a 6-layer stack of WSe2 in AbA BcB AbA CaC AbA BcB stacking, sites lettered from the bottom, anions in capitals; r2SCAN+rVV10 (remark: not checked against measurements); share of the CBM partial charge density in layer 5 from the bottom: 20 %; share of the CBM partial charge density in layer 6 from the bottom: 5 %
a 6-layer stack of MoS2 in AbA BcB AbA BcB CaC AbA stacking, sites lettered from the bottom, anions in capitals; rev-vdW-DF2 with spin-orbit coupling (remark: not checked against measurements); share of the CBM partial charge density in layer 5 from the bottom: 6 %; share of the CBM partial charge density in layer 6 from the bottom: 1 %